Compound	Space group	Theory	Remark	Result
Ag1 Au1 Cs1 Rb1	F-43m	r2SCAN	-	heat of formation -0.09 eV atom⁻¹
CaLaMnO4	Aem2	r²SCAN+U+rVV10	the magnetic order is undecided	magnetic moment per atom 0.57 μB per atom
Cu1 F6 Hg1 Rb1	Imma	r2SCAN	-	maximum magnetic moment on an individual atom 1.16 Bohr magnetons; spontaneous magnetization 0.00 T; energy advantage of parallel spin alignment over the best alternative arrangement -95 meV per magnetic atom
ScAsO4	P2/c	r2SCAN	-	volumetric mass density 4.93 g/cc; decomposition energy ΔEd (compound minus competing phases) 84 meV atom⁻¹